Calculated properties

crystal & space group & theory & result \\
\hline
tetragonal zirconium silicon sulfide & P4/nmm & anisotropic Eliashberg theory in r2SCAN & anisotropic Migdal–Eliashberg critical temperature Tc calculated with r²SCAN 0.0 K \\
monoclinic MoONCl & P2_1/m & r2SCAN+D4 & magnetic moment per atom 0.0 μB/atom \\
rhombohedral Lu2CI2 & R-3m & HSE06 hybrid DFT & theoretical min. direct gap 1.76 eV \\
tetragonal Na11Li2Bi & P4/mmm & r2SCAN, from the optical spectrum & free-carrier plasma frequency ωp 4.58 eV \\
orthorhombic V3BN & Cmcm & r2SCAN meta-GGA & volume per atom 10 Å³/atom \\
LiYMgAs2 & P3m1 & HSE06 hybrid DFT & magnetic moment per atom 0.0 μB/atom \\
rhombohedral LiBeB3N4 & R3m & DFT (PBE) & crystallographic density Dx 1.87 g/cm³; formation energy with respect to competing phases 36 meV per atom; cohesive energy (E_coh) 6.11 eV atom⁻¹ \\
orthorhombic YTe2S & Cmcm & r2SCAN+rVV10 & bandwidth of hyperbolic dispersion 2.23 eV; CIELAB chroma 15; color coordinate L* 81; CIE a* 8; CIELAB yellow-blue coordinate b* 13; minimum principal-axis plasma energy ħω_p,min 0.30 eV \\